First-principles data

Within HSE, orthorhombic CdIn₂GeN₄ in Pmn2₁ is found to have a computed Eg of 1.4 eV.

hexagonal silicon(IV) oxide in P6₁ was studied in DD-r2SCANH, where its computed Eg equals 10.9 eV. In experiments on SiO2 (quartz, P3121), the band gap is 9.0 eV (approximate).